Calculated properties

compound  system  theory  remark  log₁₀(k_1/s⁻¹), forward step, per site with θ = 1 for each adsorbed reactant, T = 200 °C  log₁₀(k_1/s⁻¹), forward step, per site with θ = 1 for each adsorbed reactant, T = 300 °C  log₁₀(k_1/s⁻¹), forward step, per site with θ = 1 for each adsorbed reactant, T = 400 °C  log10 of the site-normalized backward rate constant in s⁻¹ at unit coverages, 300 °C
reaction Rh(acac)* + O* → Rh* + CH3C(O)2CHC(CH3)O* on Rh(111)  acac: acetylacetonate  harmonic transition-state theory on r2SCAN+rVV10//rev-vdW-DF2  the same calculation in rev-vdW-DF2 missed its lab check on barriers; the saddle is only one stage's, and another may be higher; DFT didn't follow the whole path; the slab's lower magnetic state isn't used  -2.8  -0.2  1.7  10.1